| crystal | system | method | remark | result |
|---|---|---|---|---|
| free-standing (100) slab of tetragonal (P42/nmc) HfO2 with 8 cation layers | indexed with a = 3.6 Å, b = 3.6 Å, c = 5.2 Å, coverage of 5 H2O per 37 Å² on each surface | r2SCAN on r2SCAN+rVV10 geometries | not checked against measurements; it may have no barrier to the lower form; only metastable | energy measured from the monoclinic (P21/c) bulk and a reservoir of free H2O at 0 K -86.9 meV per cation |
| freestanding (011)-oriented antipolar Pbca ZrO2 thin film with a thickness of 8 cation layers | indexed with a = 10.1 Å, b = 5.3 Å, c = 5.1 Å, coverage of 3 H2O per 74 Å² on each surface | PBEsol on r2SCAN+rVV10 geometries | not checked against measurements | energy measured from the monoclinic (P21/c) bulk and a reservoir of free H2O at 0 K 179.1 meV per cation; ΔE_bulk of the parent phase relative to the m-phase (P21/c) 41.0 meV per cation |
| M-phase (P21/c) Hf0.5Zr0.5O2 (-101) film with 8 layers of metal ions and vacuum on both sides | Hf planes alternating with Zr planes, H2O coverage: 2 per 35 Å² cell on each face | LDA on r2SCAN+rVV10 geometries | not checked against measurements | energy measured from the monoclinic (P21/c) bulk and a reservoir of free H2O at 0 K -10.3 meV per cation |